Computed values

HfZrO₄ (P2₁), C(Hf) defect, ordered phase of the alloy by r²SCAN (remark: this charge state isn't settled) -> distance from the C atom to its nearest neighbour, O (charge +4) 1.27 Å, displacement of the C atom from the lattice site (charge +4) 1.31 Å
tetragonal PbTiO₃, C(O) defect, 2c site, 2-fold coordinated by titanium, average site–Ti distance 1.97 Å by r²SCAN -> distance from the C atom to its nearest neighbour, O (charge +6) 1.28 Å, displacement of the C atom from the lattice site (charge +6) 2.28 Å
cuprite (Cu₂O), C(Cu) defect by r²SCAN -> distance from the C atom to its nearest neighbour, O (charge -1) 1.23 Å, displacement of the C atom from the lattice site (charge -1) 0.39 Å
monoclinic ZrO2 (P21/c), interstitial C by HSE06 -> distance from the C atom to its nearest neighbour, O (charge -2) 1.38 Å